| formula | space group | method | result |
|---|---|---|---|
| orthorhombic TaAl₂W₆Ti₃ | No. 44 | MACE-MPA-0 (machine-learned potential) | shear modulus (Hill average) 77.79 GPa; Young's modulus (Hill average) 206.3 GPa; highest zone-centre vibration of the computed cell 307.1 cm⁻¹; energy of mixing from TaW2Ti and AlW2Ti in the Imm2 structure 10.92 meV/atom; Poisson's ratio (Hill average) 0.326; longitudinal speed of sound in a polycrystal 4.852 km/s |
| La2AgPt5Al4 | Cmmm | PET-OMat-S (machine-learned potential) | shear modulus (Hill average) 59.63 GPa; Young's modulus (Hill average) 154.8 GPa; highest zone-centre vibration of the computed cell 368.9 cm⁻¹; energy of mixing from LaAg3Al2 and LaPt3Al2 in the P6/mmm structure 0.537 meV/atom; Poisson's ratio (Hill average) 0.298; longitudinal speed of sound in a polycrystal 4.378 km/s |
| monoclinic AgMgInSe₃ | No. 8 | PET-OMat-S (machine-learned potential) | shear modulus (Hill average) 13.41 GPa; Young's modulus (Hill average) 36.45 GPa; Poisson's ratio (Hill average) 0.359; longitudinal speed of sound in a polycrystal 3.593 km/s; transverse speed of sound in a polycrystal 1.684 km/s; elastic Debye temperature 185.2 K |
| monoclinic TlAsF₄ | No. 5 | DFT-PBEsol | shear modulus (Hill average) 5.02 GPa; Young's modulus (Hill average) 13.40 GPa; Poisson's ratio (Hill average) 0.334; longitudinal speed of sound in a polycrystal 1.965 km/s; transverse speed of sound in a polycrystal 0.982 km/s |
| tetragonal Zn₄SnSiO₈ | No. 82 | rigid-ion Morse (force field) | shear modulus (Hill average) 33.06 GPa; Young's modulus (Hill average) 90.89 GPa; highest zone-centre vibration of the computed cell 846.2 cm⁻¹; Poisson's ratio (Hill average) 0.375; longitudinal speed of sound in a polycrystal 5.666 km/s; transverse speed of sound in a polycrystal 2.536 km/s |
| tetragonal Ir₄NiAu | No. 123 | MACE-MPA-0 (machine-learned potential) | shear modulus (Hill average) 96.03 GPa; Young's modulus (Hill average) 256.9 GPa; elastic constant C11 496.9 GPa; elastic constant C12 157.8 GPa; elastic constant C13 195.9 GPa; elastic constant C33 318.5 GPa |
| rhombohedral ordered Hg₀.₈Mg₀.₂S | No. 160 | DFT-PBEsol | shear modulus (Hill average) 15.94 GPa; Young's modulus (Hill average) 43.90 GPa; elastic constant C11 87.69 GPa; elastic constant C12 49.67 GPa; elastic constant C13 42.64 GPa; elastic constant C33 89.68 GPa |
| monoclinic InGaAl₄N₂As₄ | No. 8 | PET-OMat-S (machine-learned potential) | shear modulus (Hill average) 36.24 GPa; Young's modulus (Hill average) 93.69 GPa; highest zone-centre vibration of the computed cell 666.0 cm⁻¹; energy of mixing from InAl2NAs2 and GaAl2NAs2 in the P3m1 structure -4.547 meV/atom; Poisson's ratio (Hill average) 0.293; Vickers hardness (empirical estimate) 5.472 GPa |
| monoclinic YIn₂GaN₄ | No. 6 | PET-OMAD-S (machine-learned potential) | shear modulus (Hill average) 42.64 GPa; Young's modulus (Hill average) 115.5 GPa; Poisson's ratio (Hill average) 0.355; longitudinal speed of sound in a polycrystal 5.537 km/s; transverse speed of sound in a polycrystal 2.625 km/s; elastic Debye temperature 357.3 K |
| orthorhombic AuInSn | No. 31 | MACE-MPA-0 (machine-learned potential) | shear modulus (Hill average) 8.65 GPa; Young's modulus (Hill average) 24.51 GPa; Poisson's ratio (Hill average) 0.417; longitudinal speed of sound in a polycrystal 2.548 km/s; transverse speed of sound in a polycrystal 0.960 km/s; elastic Debye temperature 110.3 K |
| NaAgF2 | P21/m | DFT (r2SCAN) | shear modulus (Hill average) 18.12 GPa; Young's modulus (Hill average) 49.75 GPa; Poisson's ratio (Hill average) 0.372; longitudinal speed of sound in a polycrystal 4.116 km/s; transverse speed of sound in a polycrystal 1.856 km/s; elastic Debye temperature 262.9 K |
| monoclinic Pd₆AgAu₃In₂ | No. 8 | PET-MAD-S 1.6 (machine-learned potential) | shear modulus (Hill average) 42.58 GPa; Young's modulus (Hill average) 114.9 GPa; Poisson's ratio (Hill average) 0.349; longitudinal speed of sound in a polycrystal 3.748 km/s; transverse speed of sound in a polycrystal 1.803 km/s; elastic Debye temperature 236.8 K |